{"compound": "monoclinic Sr₃Al₂As₄ (strontium aluminum arsenide)", "space_group": "C2/c", "system": "Pb-for-Al substitution (Pb_Al), 1-in-8 replacement", "method": "DD-r2SCANH", "remark": "doubtful", "computed largest energy gap near the Fermi level [eV]": 0.630}
{"compound": "Cu2CdSiS2Se2", "space_group": "C2", "system": "Hg substituting for Cd, 1 in 4", "method": "HSE06 hybrid DFT", "computed largest energy gap near the Fermi level [eV]": 1.585, "computed gap between the highest occupied and lowest unoccupied levels [eV]": 1.585}
{"compound": "rhenium ditelluride (ReTe₂)", "system": "neutral vacancy on the Te sublattice (V_Te) (site 2 of 4) in a sheet, 36 atoms per supercell", "method": "HSE06 hybrid DFT", "computed largest energy gap near the Fermi level [eV]": 0.825, "computed gap between the highest occupied and lowest unoccupied levels [eV]": 0.825}
{"compound": "monoclinic MgGa₂SnN₄ (magnesium gallium tin nitride)", "space_group": "Pm", "method": "r2SCAN meta-GGA", "computed largest energy gap near the Fermi level [eV]": 1.350, "computed gap between the highest occupied and lowest unoccupied levels [eV]": 1.350}
{"compound": "hexagonal gallium(III) sulfide", "system": "As-for-Ga substitution (As_Ga) (site 1 of 2), 1-in-12 replacement", "method": "HSE06 hybrid DFT", "computed largest energy gap near the Fermi level [eV]": 2.490, "computed gap between the highest occupied and lowest unoccupied levels [eV]": 2.490, "measured": "undoped Ga2S3 (Cc): band gap 3.2 eV"}
{"compound": "rhombohedral KVS₂O₈", "space_group": "R3̄", "system": "neutral native O interstitial (Oᵢ), 36 atoms per supercell", "method": "r2SCAN meta-GGA", "computed largest energy gap near the Fermi level [eV]": 1.094, "computed gap between the highest occupied and lowest unoccupied levels [eV]": 0.000}
{"compound": "cubic perovskite strontium metasilicate", "method": "HSE06 hybrid DFT", "computed largest energy gap near the Fermi level [eV]": 4.771, "computed gap between the highest occupied and lowest unoccupied levels [eV]": 4.771}
{"compound": "Ga5AlP3Sb3", "space_group": "Pmm2", "system": "neutral Al-on-P antisite (site 3 of 3), 24-atom cell", "method": "HSE06 hybrid DFT", "remark": "doubtful: the moment doesn't fit the electron count, so bands are partly filled on this k-mesh", "computed largest energy gap near the Fermi level [eV]": 0.591, "computed gap between the highest occupied and lowest unoccupied levels [eV]": 0.000, "total magnetic moment per cell [μ_B]": 1.25, "highest spin moment of any atom [μ_B]": 0.250}
{"compound": "rhombohedral Ca₂AuO₂Br", "space_group": "R3̄m", "method": "HSE06 hybrid DFT", "computed largest energy gap near the Fermi level [eV]": 4.107, "computed gap between the highest occupied and lowest unoccupied levels [eV]": 4.107}
{"compound": "Cs2PoBr6", "space_group": "Fm-3m", "method": "TASK", "computed largest energy gap near the Fermi level [eV]": 3.539, "computed gap between the highest occupied and lowest unoccupied levels [eV]": 3.539}
{"compound": "orthorhombic Ba₂TiSnO₆ (barium titanium tin oxide)", "space_group": "Amm2", "system": "La-for-Ba substitution (La_Ba), 1-in-6 replacement", "method": "HSE06 hybrid DFT", "computed largest energy gap near the Fermi level [eV]": 3.401, "computed gap between the highest occupied and lowest unoccupied levels [eV]": 0.000}
{"compound": "orthorhombic Al₄PAsSb₂", "space_group": "Amm2", "system": "Se-for-P substitution (Se_P), 1-in-4 replacement", "method": "mBEEF", "computed largest energy gap near the Fermi level [eV]": 0.985, "computed gap between the highest occupied and lowest unoccupied levels [eV]": 0.000}
{"compound": "trigonal InSiTe₃", "space_group": "P3̄1m", "system": "Cu-for-In substitution (Cu_In), 1-in-6 replacement", "method": "HSE06 hybrid DFT", "computed largest energy gap near the Fermi level [eV]": 0.549, "computed gap between the highest occupied and lowest unoccupied levels [eV]": 0.000}
{"compound": "trigonal RbKNaSb (rubidium potassium sodium antimonide)", "space_group": "P3̄m1", "system": "Bi-for-Sb substitution (Bi_Sb), 1-in-8 replacement", "method": "AM05", "computed largest energy gap near the Fermi level [eV]": 0.386, "computed gap between the highest occupied and lowest unoccupied levels [eV]": 0.386}
{"compound": "MgGa2Se2Te2", "space_group": "P1", "system": "neutral Te vacancy (site 2 of 2), 35-atom cell", "method": "HSE06 hybrid DFT", "computed largest energy gap near the Fermi level [eV]": 2.137, "computed gap between the highest occupied and lowest unoccupied levels [eV]": 2.137}
{"compound": "trigonal In₅AlSb₆ (indium aluminum antimonide)", "space_group": "P3m1", "method": "HSE06 hybrid DFT", "computed largest energy gap near the Fermi level [eV]": 0.510, "computed gap between the highest occupied and lowest unoccupied levels [eV]": 0.510}
{"compound": "monoclinic BaWN₃ (barium tungsten nitride)", "space_group": "C2/m", "system": "O-for-N substitution (O_N) (next to 1 N), 1-in-18 replacement", "method": "r2SCAN meta-GGA", "computed largest energy gap near the Fermi level [eV]": 0.758, "computed gap between the highest occupied and lowest unoccupied levels [eV]": 0.000}
{"compound": "Ga2Al3BAs6", "space_group": "Pm", "method": "HSE06 hybrid DFT", "computed largest energy gap near the Fermi level [eV]": 1.314, "computed gap between the highest occupied and lowest unoccupied levels [eV]": 1.314}
{"compound": "1T-TiS2", "space_group": "P-3m1", "method": "HSE06+D3(BJ)", "computed largest energy gap near the Fermi level [eV]": 0.589, "computed gap between the highest occupied and lowest unoccupied levels [eV]": 0.589, "measured": "optical gap 0.7 eV (C6, 298 K, Ti1+xS2, x near 0)"}
{"compound": "SnGe3Te4", "space_group": "Pm", "method": "HSE06 hybrid DFT", "computed largest energy gap near the Fermi level [eV]": 0.565, "computed gap between the highest occupied and lowest unoccupied levels [eV]": 0.565}
{"compound": "monoclinic copper(II) orthovanadate (Cu₃V₂O₈)", "space_group": "P2₁/c", "system": "Si-for-vanadium substitution (Si_V), 1-in-4 replacement", "method": "HSE06 hybrid DFT", "remark": "not the ground state; doubtful", "computed largest energy gap near the Fermi level [eV]": 1.655, "measured": "Cu3V2O8 (phase not stated): band gap 2.0 eV (n-type, approximate)"}
{"compound": "Be2SSe", "space_group": "P-4m2", "system": "Te substituting for S, 1 in 16", "method": "r2SCAN+D4", "computed largest energy gap near the Fermi level [eV]": 2.858, "computed gap between the highest occupied and lowest unoccupied levels [eV]": 2.858}
{"compound": "zinc-blende HgSe", "space_group": "F-43m", "system": "Ge substituting for Hg, 1 in 16", "method": "HSE06 hybrid DFT", "computed largest energy gap near the Fermi level [eV]": 0.517, "computed gap between the highest occupied and lowest unoccupied levels [eV]": 0.517, "measured": "undoped HgSe (F-43m): band gap 0.0 eV (zero-gap material)"}
{"compound": "trigonal Cd₇ZnS₅Se₃", "space_group": "P3m1", "system": "neutral native Cd interstitial (Cdᵢ), 48 atoms per supercell", "method": "B3PW91", "computed largest energy gap near the Fermi level [eV]": 0.949, "computed gap between the highest occupied and lowest unoccupied levels [eV]": 0.936}
{"compound": "rhombohedral K₂H₆PbO₆", "space_group": "R3̄", "system": "Sn-for-Pb substitution (Sn_Pb), 1-in-4 replacement", "method": "HSE06 hybrid DFT", "computed largest energy gap near the Fermi level [eV]": 4.094, "computed gap between the highest occupied and lowest unoccupied levels [eV]": 4.094}
{"compound": "LuO2", "space_group": "C2/m", "system": "Ti substituting for Lu, 1 in 8", "method": "CAM-B3LYP", "computed largest energy gap near the Fermi level [eV]": 1.826, "computed gap between the highest occupied and lowest unoccupied levels [eV]": 0.000, "total magnetic moment per cell [μ_B]": 1, "highest spin moment of any atom [μ_B]": 0.242}
{"compound": "cubic Cs₂LiBiCl₆ (cesium lithium bismuth chloride)", "space_group": "Fm3̄m", "system": "La-for-Bi substitution (La_Bi), 1-in-4 replacement", "method": "HSE06 hybrid DFT", "computed largest energy gap near the Fermi level [eV]": 4.606, "computed gap between the highest occupied and lowest unoccupied levels [eV]": 4.606}
{"compound": "monoclinic AgGeTaO₅", "space_group": "C2/c", "system": "Na-for-Ag substitution (Na_Ag), 1-in-4 replacement", "method": "HSE06 hybrid DFT", "computed largest energy gap near the Fermi level [eV]": 4.022, "computed gap between the highest occupied and lowest unoccupied levels [eV]": 4.022}
{"compound": "monoclinic HfGe₃Si₂N₈", "space_group": "C2/m", "system": "As-for-N substitution (As_N) (next to 1 Ge, 1 Hf and 2 Si), 1-in-16 replacement", "method": "MN15-L", "computed largest energy gap near the Fermi level [eV]": 0.986, "computed gap between the highest occupied and lowest unoccupied levels [eV]": 0.986}
{"compound": "CaCuF5", "space_group": "C2/c", "system": "Na substituting for Ca, 1 in 4", "method": "HSE06 hybrid DFT", "remark": "not the ground state", "computed largest energy gap near the Fermi level [eV]": 1.615, "computed gap between the highest occupied and lowest unoccupied levels [eV]": 1.615, "total magnetic moment per cell [μ_B]": 5, "highest spin moment of any atom [μ_B]": 1.324}
{"compound": "tetragonal In₄PAsSb₂", "space_group": "P4̄m2", "method": "HISS", "computed largest energy gap near the Fermi level [eV]": 0.605, "computed gap between the highest occupied and lowest unoccupied levels [eV]": 0.605}
{"compound": "Hf2Sn2PtSe10", "system": "As substituting for Se (site 3 of 10) in a sheet, 5% As", "method": "HSE06 hybrid DFT", "computed largest energy gap near the Fermi level [eV]": 0.998, "computed gap between the highest occupied and lowest unoccupied levels [eV]": 0.000, "highest spin moment of any atom [μ_B]": 0.156}